First-principles data

DD-PBE0 on HSE06 geometries run on sapphire (aluminum(III) oxide), Zn-on-Al substitution (Zn_{Al}), charge +1, spin 1, about C3 symmetry, nucleus: Al with 6 O at 1.84 to 1.99 Å, 1.99 Å from the atom with the most spin (remark: the isotropic part lacks core polarization) finished: isotropic hyperfine parameter a for ²⁷Al = -8.75 MHz, ²⁷Al dipolar hyperfine coupling b (A∥ = a_iso + 2b) = 0.17 MHz